Simulation summary

When a Si atom (bonded to 4 O at 1.59 to 1.66 Å; 5.0 Å into the amorphous SiO2 from the electrode's outer plane) in a stack of amorphous SiO2 between Pt(111) electrodes is calculated with r²SCAN ΔSCF (remark: atoms' shifts narrowly missed their lab check; one small model of the interface; the stack has a lower, rebuilt form; the oxide's binding energies are probably too high), the Si 2p XPS peak position in binding energy (E_F = 0, calibrated to one measured peak) is 102.87 eV.
We ran PBEsol ΔSCF on r²SCAN geometries on a Si atom (bonded to 3 O at 1.61 to 1.67 Å and 1 Si at 2.41 Å; 1.5 Å from the defect's centre; 4.2 Å into the amorphous SiO2 from the electrode's outer plane) at an O vacancy (4.1 Å into the amorphous SiO2 from the electrode's outer plane) in a stack of TiN(001)/a-HfO2/a-SiO2/TiN(001) with 1.7 nm⁻² of excess O (remark: atoms' shifts narrowly missed their lab check; one small model of the interface; the stack has a lower, rebuilt form; the oxide's binding energies are probably too high) and found that its Si 2p XPS peak position in binding energy (E_F = 0, calibrated to one measured peak) is 102.98 eV.
We ran PBEsol ΔSCF on HSE06 geometries on an added Si atom (bonded to 4 O at 1.62 to 1.66 Å; 3.0 Å into the amorphous InGa3Zn2O8 from the interface) at Si on Ga's site with added H (charge +2; 1.8 Å into the amorphous InGa3Zn2O8 from the interface) in a stack of amorphous HfO2 on amorphous InGa3Zn2O8 (remark: atoms' shifts narrowly missed their lab check; one small model of the interface; includes a wider rearrangement of the stack) and found that its XPS binding energy of Si 2p from the valence-band edge of amorphous InGa3Zn2O8, with single-line calibration to experiment is 100.72 eV.